Calculated properties

We ran rev-vdW-DF2 on the neutral strontium vacancy (V_Sr) in BaSrGe₂ (Pmc2₁, no. 26) (cell size N_atoms = 32) and found that its D(E) averaged from about 0.4 eV below to about 0.4 eV above E_F is 0.423 states/eV per atom. When chalcopyrite MgSnAs₂ is calculated with HSE06, the calculated band-gap energy is 1.27 eV. When nickel replacing cobalt (Ni_Co) in Fe₂Co (I4/mmm, no. 139) (substitution level 1/9) is calculated with PBEsol, the D(E) averaged from about 0.4 eV below to about 0.4 eV above E_F is 0.757 states/eV per atom, the near-E_F spin polarization is -37.63 %, the total magnetization of the cell is 61.11 μB and the maximum spin magnetic moment on a single atom is 2.622 μB. We ran HSE06 on a slab model of the (001) surface of Co₂Ni (approximately 10 Å thick, {100} in cubic notation, with ruthenium replacing the outermost cobalt) and found that its calculated band-gap energy is 0.00 eV. When the (100) surface plane of Cd₅S₂Te₃ (Imm2, no. 44) (6.6 Å thick film) is calculated with r²SCAN, the valence band maximum below the vacuum level is 5.75 eV. We ran PBEsol on the (100) surface plane of LaAuO₃ (P2₁/m, no. 11) (15.3 Å thick film) and found that its valence band maximum below the vacuum level is 4.23 eV. We ran PBEsol on In₄AlP₄Sb (Imm2, no. 44) (remark: doubtful: the gap is so narrow that the bands may be inverted) and found that its conduction-band effective mass is 0.05 m₀. We ran r²SCAN on the neutral selenium vacancy (V_Se) in HgZn₃S₃Se (R3m, no. 160) (32 atoms per supercell, pure elements as reference) and found that its formation energy is 2.19 eV. When V₄Cr₃Mo₂ (Cm, no. 8) is calculated with vdW-DF2, the cell volume per atom is 14.0 Å3/atom. We ran r2SCAN+rVV10 on PdNb₂S₂Se₄ (C2/m, no. 12) and found that its mean layer spacing is 6.056 Å. When the (101) surface plane of Cs₂VCl₄Br₂ (I4/mmm, no. 139) (11.9 Å thick film) is calculated with PBEsol, the surface energy is 0.07 J m⁻². We ran HSE06 on the (110) surface plane of TiNb₄Mo₅ (P4/mmm, no. 123) (4.5 Å thick film) (remark: doubtful) and found that its D(E) averaged from about 0.2 eV below to about 0.2 eV above E_F is 1.069 states/eV per atom. When a sheet of InGaTe2 (P-3m1) (1 layer) is calculated with HSE06+D3, the calculated lowest direct band-gap energy E_dir is 2.143 eV. When neutral calcium on the platinum site (Ca_Pt) (next to 2 Ca and 5 La) in CaLa₃Pt₂ (Pmc2₁, no. 26) (cell size N_atoms = 24) is calculated with HSE06, the D(E) averaged from about 0.4 eV below to about 0.4 eV above E_F is 0.753 states/eV per atom. We ran HSE06 on a neutral gallium interstitial (Gaᵢ) in ZnGa₆SnN₈ (Pm, no. 6) (cell size N_atoms = 32) and found that its calculated largest energy gap near the Fermi level is 0.812 eV and its calculated energy gap between occupied and unoccupied states is 0.000 eV. We ran HSE06 on the (001) surface plane of Ni₄Al (I4/m, no. 87) (5.3 Å thick film) and found that its workfunction is 4.69 eV.